| Crystal | System | Theory | Remark | Thermochemical reaction threshold ΔE(0 K) [eV] |
|---|---|---|---|---|
| gas-phase dissociative ionization e⁻ + BCl2(dmp) → BCl(dmp) + Cl⁺ + 2 e⁻ | dmp: 3-dimethylaminopropyl | PBE0-D3(BJ)//ωB97X-D3(BJ) | not checked against measurements | 17.93 |
| gas-phase dissociative ionization e⁻ + GaMe2(NEt2) → GaMe2 + NEt2⁺ (rearranged) + 2 e⁻ | - | ωB97M-V//ωB97X-D3(BJ) | not checked against measurements | 8.45 |
| the gas-phase dissociative electron attachment e⁻ + SiF(OEt) → Si(OEt)⁻ + F | - | PBE0-D3(BJ)//ωB97X-D3(BJ) | not checked against measurements | 5.74 |
| gas-phase EI fragmentation pathway ZnH(SiH3) + e⁻ → Zn(SiH3) + H⁺ + 2e⁻ | - | CCSD(T)//ωB97X-D3(BJ) | not checked against measurements | 16.86 |
| gas-phase dissociative ionization e⁻ + Zn(OH)(hfac) → Zn(OH)⁺ + hfac + 2 e⁻ | hfac: hexafluoroacetylacetonato | r²SCAN-D4//ωB97X-D3(BJ) | not checked against measurements | 13.06 |
| gas-phase EI fragmentation pathway GaH3(C2H4) + e⁻ → GaH2(C2H4) + H⁺ + 2e⁻ | - | PBE0-D3(BJ)//ωB97X-D3(BJ) | not checked against measurements | 16.38 |
| gas-phase dissociative ionization e⁻ + Ti(NEtMe) → Ti⁺ + NEtMe + 2 e⁻ | - | ωB97M-V//ωB97X-D3(BJ) | not checked against measurements; unsure, as CCSD(T) disagrees; a ground state's spin is unsure | 9.26 |
| the gas-phase dissociative electron attachment e⁻ + iPr-fmd → (CH3)2CHNCHNC(CH3)2⁻ + H | parent molecule: the neutral radical of the N,N'-diisopropylformamidinato ligand | ωB97M-V//ωB97X-D3(BJ) | not checked against measurements | 1.54 |
| electron-impact ion-pair formation from gas-phase CoOBr2 giving CoBr2⁺ and O⁻ | - | B2GP-PLYP-D3(BJ)//ωB97X-D3(BJ) | not checked against measurements; a ground state's spin is unsure | 9.81 |
| reaction Si(SiH3)Cl(g) + e⁻ → SiCl⁻(g) + SiH3(g) | - | CCSD(T)//ωB97X-D3(BJ) | not checked against measurements | 1.19 |
| the gas-phase ion-pair formation e⁻ + AlCl3(py) → AlCl3⁻ + pyridine⁺ + e⁻ | py: pyridine | r²SCAN-D4//ωB97X-D3(BJ) | not checked against measurements | 9.11 |
| reaction CuCl(OH)(g) + e⁻ → CuCl⁻(g) + OH(g) | - | PBE0-D3(BJ)//ωB97X-D3(BJ) | not checked against measurements; the double hybrid and the other functionals disagree | 1.20 |
| the gas-phase dissociative ionization e⁻ + Ta(NtBu)(OH) → Ta(OH) + NtBu⁺ (rearranged) + 2 e⁻ | - | r²SCAN-D4//ωB97X-D3(BJ) | not checked against measurements | 12.13 |
| gas-phase dissociative ionization e⁻ + SiCl(OMe)2 → Si(OMe)2 + Cl⁺ + 2 e⁻ | - | ωB97M-V//ωB97X-D3(BJ) | not checked against measurements | 15.58 |
| the gas-phase dissociative ionization e⁻ + ZnCl2(CO) → ZnCl2⁺ + CO + 2 e⁻ | - | CCSD(T)//ωB97X-D3(BJ) | not checked against measurements | 11.93 |
| the gas-phase dissociative ionization e⁻ + VBr4 → VBr3⁺ + Br + 2 e⁻ | - | CCSD(T)//ωB97X-D3(BJ) | not checked against measurements; some of this molecule's thresholds have a large triples correction | 11.29 |